Compound & Symmetry & Case & Method & Remark & Highest zone-center phonon [cm-1] \\
\hline
hafnium copper silicide (HfCuSi$_{2}$) & P4/nmm & - & PBEsol & without LO-TO splitting & 363 \\
Li$_{2}$CaOSe & P4/mmm & - & LDA & without LO-TO splitting & 432 \\
Sb$_{2}$S$_{2}$Se & R-3m & - & rVV10 & without LO-TO splitting & 258 \\
BaPbSO$_{6}$ & P312 & constrained to the RaPbSO$_{6}$ lattice & PBEsol & without LO-TO splitting & 670 \\
LiMgLaPd$_{2}$ intermetallic & I-4m2 & +1.6% uniaxial strain parallel to [100] & PBEsol & without LO-TO splitting & 385 \\
Pb$_{2}$GeSn & P3m1 & (0001)-plane biaxial strain: -1.6% & r2SCAN & without LO-TO splitting & 183 \\
CsKRb2Mg4Sb4 & I4mm & - & r2SCAN & without LO-TO splitting & 266 \\
TiSn & P63/mmc & - & PBEsol & without LO-TO splitting & 273 \\
full-Heusler TiFe$_{2}$Ge & Fm-3m & - & PET-OMat-S (machine-learned potential) & without LO-TO splitting & 282 \\
barium lutetium sulfide (BaLu$_{2}$S$_{4}$) & Fd-3m & - & r2SCAN & without LO-TO splitting & 333 \\
MoPt$_{4}$ intermetallic & I4/m & - & PBEsol & without LO-TO splitting & 177 \\
MgCd$_{2}$Sn intermetallic & P4/mmm & constrained to the MgAg$_{2}$Sn lattice & r2SCAN & without LO-TO splitting & 235 \\
Cs$_{2}$CaH$_{2}$F$_{2}$ & I4/mmm & under an applied pressure of 2 GPa & HSE06 & without LO-TO splitting & 995 \\
Hg4SSeTe2 & R3m & - & MACE-MPA-0 (machine-learned potential) & without LO-TO splitting & 218 \\
sodium beryllium phosphide (NaBeP) & P-6m2 & - & PET-OMAD-S (machine-learned potential) & without LO-TO splitting & 646 \\
Zr2CoNi & P21/m & at 8 GPa & EAM (force field) & doubtful: it relaxed to a cell whose proportions differ from the given one's by over 8%; without LO-TO splitting & 307 \\